Simulation summary

| Crystal | Case | Theory | Remark | Result |
|---|---|---|---|---|
| F-43m GaP containing 7.7×10²⁰ cm⁻³ of Cd_Ga defects (3.12% of Ga sites) | neutral dopants in a periodic supercell, undoped r2SCAN lattice parameters, without SOC | r2SCAN | not checked against measurements | energy of the lowest VBM-derived level in the doped crystal relative to the undoped VBM -0.666 eV; spectral weight of the lowest sublevel of the split valence band edge 7 %; shift of the second-lowest VBM sublevel (doped − undoped) 0.126 eV; weight of the second-lowest split VBM level in the spectral function 91 % |
| intermediate II of the aqueous-phase hydrolysis of Si–O in Si(OH)2F–OSiH3 (SiO2 cluster) | 6 further explicit waters, in pure water, associative path; at this point: adduct | ωB97M-V/SMD//B3LYP-D4 | - | Wiberg bond index (WBI) for the Si-O bond to the departing group 0.51; IAO partial charge of the central Si 1.90 e; charge of the departing O atom in the intrinsic atomic orbital basis -1.02 e |
| polar orthorhombic (Pca21) Hf0.5Zr0.5O2 with Al on 6.25% of the cation sites and P on 6.25% of the cation sites | zero external stress, random alloy modelled by one Hf14Zr14Al2P2O64 SQS | r²SCAN+rVV10 | - | effective coordination number of aluminum 4.7; average length of bonds to Al 1.871 Å; effective coordination number of hafnium 6.4; average length of bonds to Hf 2.116 Å; effective coordination number of zirconium 6.4; average length of bonds to Zr 2.132 Å |
| cubic CeO2 | cerium-site lithium | r2SCAN | this charge state isn't settled | Li–O nearest-neighbour bond length for charge +3 1.93 Å; Li off-site displacement, q = +3 0.81 Å |